rhombohedral calcium lanthanum bismuth oxide (Ca2LaBiO6) [R-3, no. 148] | DFT-HSE06 (remark: doubtful) | hole conductivity effective mass (directional harmonic mean): 1.710 m0
hexagonal ZnCaSSe [P63mc, no. 186] | DFT-PBEsol | hole conductivity effective mass (directional harmonic mean): 0.547 m0
orthorhombic ordered W0.75Mo0.25O3 [Pmm2, no. 25], (010) biaxial strain, ε_∥ = +1%, ε_⊥ = 0 | DFT-r2SCAN (remark: doubtful) | hole conductivity effective mass (directional harmonic mean): 1.624 m0
rhombohedral CaRb2Se2O8 [R-3m, no. 166], constrained to the Rb2PbSe2O8 lattice | DFT-r2SCAN (remark: doubtful) | hole conductivity effective mass (directional harmonic mean): 7.208 m0
rhombohedral cesium rubidium tin oxide (CsRbSn2O3) [R-3m, no. 166], +3.6% shear, axes [1-100] and [0001] | r2SCAN-L | hole conductivity effective mass (directional harmonic mean): 0.278 m0 | E_strain: 1.715 meV per atom | shearing stress: 0.551 GPa
monoclinic GaAgMg2SeO3 [Cm, no. 8] | DFT-r2SCAN | hole conductivity effective mass (directional harmonic mean): 1.893 m0 | VRH shear modulus G: 26.79 GPa | E_Hill: 73.11 GPa | Poisson's ratio (Hill): 0.365 | longitudinal acoustic velocity (polycrystalline average): 5.056 km s⁻¹
rhombohedral BiRbSTe [R3m, no. 160] | WC (remark: doubtful) | hole conductivity effective mass (directional harmonic mean): 0.336 m0
rhombohedral NiO (nickelous oxide) [R-3m, no. 166] | DFT-r2SCAN (remark: doubtful) | hole conductivity effective mass (directional harmonic mean): 1.119 m0 [experimental value: NiO (rocksalt, Fm-3m): hole mass = 6 m_e]
orthorhombic Cd3STe2 [Imm2, no. 44], (001) plane strained biaxially by -3% | WC (remark: doubtful) | hole conductivity effective mass (directional harmonic mean): 0.146 m0
orthorhombic C3H3IO2 [Cmce, no. 64], at a pressure of 0.5 GPa | vdW-DF-cx (remark: doubtful) | hole conductivity effective mass (directional harmonic mean): 2.720 m0
tetragonal InCu2BS4 [I-4, no. 82] | DFT-r2SCAN (remark: doubtful) | hole conductivity effective mass (directional harmonic mean): 1.038 m0
hexagonal ordered AlSe0.5S0.5 [P-6m2, no. 187] | MS2 | hole conductivity effective mass (directional harmonic mean): 0.623 m0
rhombohedral cesium sodium gold antimonide (CsNa2Au3Sb2) [R-3m, no. 166] | DFT-r2SCAN | hole conductivity effective mass (directional harmonic mean): 0.164 m0 | median optical transition energy: 2.267 eV
ilmenite-type calcium metastannate, (0001) plane strained biaxially by -4.5% | TASK (remark: doubtful) | hole conductivity effective mass (directional harmonic mean): 2.677 m0
monoclinic C6H14O5 [C2, no. 5], at a pressure of 4.5 GPa | r2SCAN+D3(BJ) | hole conductivity effective mass (directional harmonic mean): 1.867 m0
ScHf2NbO8 [I-4m2] | DFT-PBEsol | hole conductivity effective mass (directional harmonic mean): 2.681 m0
monoclinic cesium rhodium fluoride (Cs3RhF6) [C2/m, no. 12], -2% strain applied along the [010] axis | DFT-PBEsol (remark: doubtful) | hole conductivity effective mass (directional harmonic mean): 8.972 m0
triclinic ordered Zn0.8Hg0.2Se0.2Te0.8 [P1, no. 1], (001) plane strained biaxially by +2.4% | DFT-r2SCAN | hole conductivity effective mass (directional harmonic mean): 0.186 m0 | E_strain: 7.648 meV per atom | average in-plane normal stress (+ tensile, − compressive): 1.792 GPa
C12H12S4 [P21/c], at 2 GPa | rVV10 | hole conductivity effective mass (directional harmonic mean): 0.760 m0
θ-aluminum(III) oxide [C2/m, no. 12], +1.2% strain applied along the [100] axis | mBJ | hole conductivity effective mass (directional harmonic mean): 4.118 m0
wurtzite CdSe [P63mc] | TPSS | hole conductivity effective mass (directional harmonic mean): 0.206 m0 [experimental value: hole mass = 0.6 m_e]
cubic barium zirconium oxide, (110) plane strained biaxially by -1% | DFT (LDA) | hole conductivity effective mass (directional harmonic mean): 1.203 m0
monoclinic lutetium scandium tantalum oxide (LuScTa2O8) [P2, no. 3], (100) plane strained biaxially by -0.75% | DFT-r2SCAN (remark: doubtful) | hole conductivity effective mass (directional harmonic mean): 2.268 m0
CaBAsO5 [P3121], on the lattice of CaBPO5 | mTASK (remark: doubtful) | hole conductivity effective mass (directional harmonic mean): 1.282 m0